Computed values

With r²SCAN, we obtain for Ca3Zn3Al2 (Pnma) a computed bandgap energy of 0.00 eV.
Calculations on Cs2Cu2ZrS4 (C222) with HSE06 yield a computed bandgap energy of 3.02 eV.